{"formula": "bare NiSi(010), in the setting Pnma, whose b is the shortest axis", "case": "surface Ni atom (bonded to H and 5 Si, and to Ge of the adsorbate; 0.2 Å above the adsorbate-free surface's top heavy atom) beside reacted GeH4 (split into GeH3 (on Ni and Si) and H (on Si)), coverage 0.89 per nm²", "xc": "RPBE ΔSCF on r2SCAN+rVV10 geometries", "remark": "its lab check passed, but had no case like this; the thin slab distorts; the surface is metastable, as it has a lower form; other products may be lower", "core-level Ni 2p3/2 binding-energy shift (relative to the substrate's own line) [eV]": -0.58}